Computed values

Formula & Space group & Case & Method & Remark & Result \\
\hline
Sb$_2$STe$_2$ & #8 & Se$_{\mathrm{S}}$ (3-fold site), 1-in-6 replacement & rev-vdW-DF2 & - & calculated E$_{gap}$ (HOMO-LUMO) 0.064 eV \\
Sn$_4$GeSSe$_9$ & #1 & neutral Se$_{\mathrm{i}}$, 30-atom host supercell & HSE06+D3(BJ) & - & calculated E$_{gap}$ (HOMO-LUMO) 0.000 eV \\
Ba2CdPoO6 & Fm-3m & N substituting for O, 1 in 24 & r2SCAN+rVV10 & - & calculated E$_{gap}$ (HOMO-LUMO) 0.000 eV \\
Ca$_2$Pb intermetallic & #62 & neutral Vac$_{\mathrm{Ca}}$ (13-fold site), 24-atom host supercell & HSE06 & - & calculated E$_{gap}$ (HOMO-LUMO) 0.000 eV \\
GeCu$_2$O$_4$ & #70 & vanadium substituting for Cu, 1-in-8 replacement & PBEsol & doubtful: the moment doesn't fit the electron count, so bands are partly filled on this k-mesh & calculated E$_{gap}$ (HOMO-LUMO) 0.000 eV \\
CdGe2O5 & P-1 & Au substituting for Cd, 1 in 4 & LDA & - & calculated E$_{gap}$ (HOMO-LUMO) 0.387 eV \\
ZrZn intermetallic & #221 & - & HSE06 & - & calculated E$_{gap}$ (HOMO-LUMO) 0.000 eV \\
sulphotsumoite (Bi$_3$Te$_2$S) & - & - & HSE06+D3(BJ) & - & calculated E$_{gap}$ (HOMO-LUMO) 0.165 eV \\
wolframite-type VInO$_4$ & - & As$_{\mathrm{O}}$ (2-fold site), 1-in-16 replacement & r2SCAN & - & calculated E$_{gap}$ (HOMO-LUMO) 0.578 eV \\
Al$_6$PAs$_5$ & #115 & neutral Vac$_{\mathrm{As}}$ (site 1 of 3), 48-atom host supercell & revTPSS & - & calculated E$_{gap}$ (HOMO-LUMO) 0.000 eV \\
In$_2$PBi & #122 & - & r2SCAN & doubtful: the k-points may have missed a band edge, or a crossing of bands & calculated E$_{gap}$ (HOMO-LUMO) 0.018 eV \\
Ge$_5$Si & #4 & neutral Vac$_{\mathrm{Ge}}$ (site 2 of 5), 24-atom host supercell & HSE06 & - & calculated E$_{gap}$ (HOMO-LUMO) 0.000 eV \\
HfSTe & #11 & - & r2SCAN+D3(BJ)-ATM & - & calculated E$_{gap}$ (HOMO-LUMO) 0.069 eV \\
SnGe$_3$Se$_3$Te & #160 & Cu$_{\mathrm{Sn}}$, 1-in-4 replacement & HSE06 & - & calculated E$_{gap}$ (HOMO-LUMO) 0.000 eV \\
Li$_4$NpO$_5$ (lithium neptunium oxide) & #87 & neutral Vac$_{\mathrm{O}}$ (next to 5 Li and 1 Np), 30-atom host supercell & r2SCAN & - & calculated E$_{gap}$ (HOMO-LUMO) 0.127 eV \\
Zn$_4$HgSSe$_4$ & #160 & As$_{\mathrm{Se}}$ (site 1 of 4), 1-in-12 replacement & HSE06 & - & calculated E$_{gap}$ (HOMO-LUMO) 0.000 eV \\
CaB$_{12}$Sn & #225 & neutral Sn$_{\mathrm{i}}$, 56-atom host supercell & HSE06 & - & calculated E$_{gap}$ (HOMO-LUMO) 0.000 eV \\
ZnC$_4$H$_2$O$_4$ & #15 & P$_{\mathrm{C}}$ (next to 1 H), 1-in-16 replacement & DD-r2SCANH & - & calculated E$_{gap}$ (HOMO-LUMO) 4.705 eV; total spin moment per cell 1 μ_B; highest spin moment of any atom 0.175 μ_B \\
CdSn$_3$Se$_4$ (cadmium tin selenide) & #166 & - & HSEsol & - & calculated E$_{gap}$ (HOMO-LUMO) 0.117 eV \\
Al$_2$Ga$_2$As$_3$Sb & #156 & - & PBEsol & - & calculated E$_{gap}$ (HOMO-LUMO) 0.000 eV \\
GaIn$_5$As$_3$Sb$_3$ & #25 & Sn$_{\mathrm{In}}$ (site 5 of 5), 1-in-10 replacement & BEEF-vdW & - & calculated E$_{gap}$ (HOMO-LUMO) 0.000 eV \\
In2Ga2As3Sb & Pmm2 & Hg substituting for Ga (next to 4 As), 1 in 8 & PBEsol & - & calculated E$_{gap}$ (HOMO-LUMO) 0.000 eV \\
orthorhombic CaGeO$_3$ perovskite & - & Ni$_{\mathrm{Ge}}$, 1-in-8 replacement & PBEsol & - & calculated E$_{gap}$ (HOMO-LUMO) 1.194 eV \\
SnSi$_6$ (tin silicide) & #160 & - & r2SCAN & - & calculated E$_{gap}$ (HOMO-LUMO) 0.152 eV \\
Cu$_2$HgIn$_2$S$_5$ (copper mercury indium sulfide) & #1 & Zn$_{\mathrm{In}}$ (site 1 of 2), 1-in-8 replacement & PBEsol & - & calculated E$_{gap}$ (HOMO-LUMO) 0.000 eV \\
In$_3$NP$_2$ & #119 & Te$_{\mathrm{P}}$, 1-in-10 replacement & r2SCAN & - & calculated E$_{gap}$ (HOMO-LUMO) 0.000 eV \\
Ta$_3$VN$_4$ (tantalum vanadium nitride) & #187 & neutral Va$_{\mathrm{Ta}}$ (site 2 of 2), 32-atom host supercell & HSE06 & - & calculated E$_{gap}$ (HOMO-LUMO) 0.000 eV; highest spin moment of any atom 0.199 μ_B \\
AlGa$_3$NP$_3$ & #156 & - & BEEF-vdW & - & calculated E$_{gap}$ (HOMO-LUMO) 0.000 eV \\
In$_4$GaAl$_3$P$_8$ (indium gallium aluminum phosphide) & #6 & neutral Vac$_{\mathrm{Al}}$ (site 1 of 3), 32-atom host supercell & DSH & - & calculated E$_{gap}$ (HOMO-LUMO) 0.000 eV \\
ZrPdSi (zirconium palladium silicide) & #62 & Ga$_{\mathrm{Si}}$, 1-in-8 replacement & r2SCAN & - & calculated E$_{gap}$ (HOMO-LUMO) 0.000 eV \\
NiBi$_2$PtO$_6$ (nickel bismuth platinum oxide) & #146 & neutral Vac$_{\mathrm{O}}$ (3-fold site), 30-atom host supercell & PBEsol & - & calculated E$_{gap}$ (HOMO-LUMO) 0.128 eV \\
V2Pt3S3Se7 & - & neutral Se vacancy (site 6 of 7) in a sheet, 30-atom cell & r2SCAN & doubtful: the moment doesn't fit the electron count, so bands are partly filled on this k-mesh & calculated E$_{gap}$ (HOMO-LUMO) 0.000 eV \\